Computed values

We ran HSE06 on LiZnPS4 (space group I-4) and found that its calculated smallest direct gap is 4.09 eV.

We ran LDA on rhombohedral FeBiO<sub>3</sub> (space group No. 161) and found that its formation energy per atom is -1.4 eV/atom.

When rhombohedral IrLa<sub>2</sub>I (space group No. 166) is calculated with r2SCAN+rVV10, the volume per atom is 32 A^3/atom.

When orthorhombic ScTeI (space group No. 59) is calculated with vdW-DF3-opt2, the mass density is 5.05 g/cc and the E<sub>hull</sub> (compound itself excluded from the hull) is 8 meV atom⁻¹.

We ran r2SCAN on HgWO4 (space group C2/c) and found that its hole effective mass in the heaviest direction is 2.39 m0, its splitting between the top two valence bands at the VBM is 0.17 eV, its smallest splitting between the lowest and next conduction bands near the conduction band minimum is 0.10 eV, its minimum splitting between the top two valence bands near the VBM is 0.00 eV, its max(⟨m<sub>e</sub>*⟩, ⟨m<sub>h</sub>*⟩) is 1.33 m0 and its electron–hole mass asymmetry (larger mean mass divided by smaller) is 1.67.

When monoclinic Li<sub>3</sub>ScB<sub>2</sub>O<sub>6</sub> (space group No. 14) is calculated with r2SCAN, the mass density is 2.62 g/cc, the E<sub>hull</sub> (compound itself excluded from the hull) is 14 meV atom⁻¹ and the energy of cohesion is 5.96 eV/atom.

We ran r2SCAN on rhombohedral Pd<sub>2</sub>Tc<sub>2</sub>Li (space group No. 166) and found that its total magnetic moment per atom is 0.0 Bohr magnetons per atom.

When tetragonal ZnCdTe<sub>2</sub> (space group No. 115) is calculated with r2SCAN+rVV10, the formation energy per atom is -0.5 eV/atom.

We ran r2SCAN+rVV10 on monoclinic NIBr (space group No. 12) and found that its calculated VBM–CBM gap is 1.4 eV.

We ran HSE06 on tetragonal Cu2CdTiTe4 (copper cadmium titanium telluride) (space group P-42m) and found that its calculated VBM–CBM gap is 2.0 eV.

When MgCaGeO<sub>4</sub> olivine is calculated with r2SCAN, the volume per atom is 13 A^3/atom.

We ran HSE06 on orthorhombic Th<sub>2</sub>NaAs<sub>3</sub> (space group No. 71) and found that its calculated smallest direct gap is 0.73 eV.